{"compound": "gas-phase addition Mo((CH3)3CN)2(N(CH3)2)2 + H2O → Mo((CH3)3CNH)((CH3)3CN)(N(CH3)2)2(OH)", "method": "transition-state theory with Eckart tunneling on PW6B95-D3(BJ)//ωB97X-D3(BJ)", "remark": "not checked against measurements; may be far slower at low pressure", "log10 of the rate constant in cm³ molecule⁻¹ s⁻¹ (100 °C, high-pressure limit)": -21.8, "log10 of the rate constant in cm³ molecule⁻¹ s⁻¹ (200 °C, high-pressure limit)": -20.4, "log10 of the rate constant in cm³ molecule⁻¹ s⁻¹ (300 °C, high-pressure limit)": -19.4, "log10 of the rate constant in cm³ molecule⁻¹ s⁻¹ (400 °C, high-pressure limit)": -18.6}
{"compound": "MgOs3B4", "space_group": "Cmcm", "system": "r2SCAN-optimized geometry with lattice parameters a < c < b", "method": "DFT-PBEsol", "ballistic conductance per area (across the (001) plane) [×10¹⁵ S/m²]": 0.581, "ballistic conductance per area (across the (100) plane) [×10¹⁵ S/m²]": 0.461, "ballistic conductance per area (across the (010) plane) [×10¹⁵ S/m²]": 0.210, "ballistic conductance per area (across the (110) plane) [×10¹⁵ S/m²]": 0.448, "ballistic conductance per area (across the (101) plane) [×10¹⁵ S/m²]": 0.471, "ballistic conductance per area (across the (011) plane) [×10¹⁵ S/m²]": 0.485}